DFT results

[PBEsol] (001)-oriented Ta5NbMo6 surface (Immm), 20.3 Å film: electron work function = 4.69 eV
[HSE06] (10-10)-oriented Mg3RuRh2Sn3 surface (P-62m), 6.5 Å film: electron work function = 4.22 eV